Computed values

formula  symmetry  case  functional  electronic density of states near the Fermi level (within about 0.2 eV) [states/eV per atom]  uniaxial stress σ (positive in tension) [GPa]
intermetallic WMo  #25  +2.4% uniaxial strain parallel to [010]  PBEsol  0.534  8.230